Simulation summary

1. Ti$_{3}$Ge (space group No. 82): r2SCAN meta-GGA pressure derivative of the highest mode frequency 3.9 cm-1/GPa, mode gamma of the highest-energy phonon 1.61, lowest mode gamma of vibrations at 50 cm-1 or higher -0.1, B$_{0}$ 127 GPa
2. HfSr$_{2}$S$_{4}$ (space group No. 11): r2SCAN+rVV10 (remark: has imaginary modes; without LO-TO splitting) highest Γ-point phonon frequency 411 cm^-1